DFT results

Compound	Case	Functional	Remark	Arrhenius activation energy of molecular desorption (250 °C) [eV]	Log10 of the rate constant of molecular desorption in s⁻¹ (150 °C)	Log10 of the rate constant of molecular desorption in s⁻¹ (250 °C)
a-SiO₂ with an OH site density of 4.1 sites/nm²	(2,4-dimethylpentadienyl)(ethylcyclopentadienyl)ruthenium adsorbed on a full inhibitor layer of bis(dimethylamino)dimethylsilane (bound by SiMe2(NMe2)2 + H* → SiC4H12N* + C2H7N; 2.1 per nm²), 1.45 nm² cell	transition-state theory on rev-vdW-DF2//r2SCAN+rVV10	not checked against measurements; one patch of a glass that a learned potential made; the slab has a lower form; with estimated vibrations	0.65	11.1	12.6